| crystal | functional | shortest Mg-Mg distance [Å] | shortest Mg-O distance [Å] | shortest O-O distance [Å] |
|---|---|---|---|---|
| Σ19 (331)[1-10] symmetric tilt grain boundary in rock-salt MgO | r2SCAN meta-GGA | 2.77 | 1.96 | 2.61 |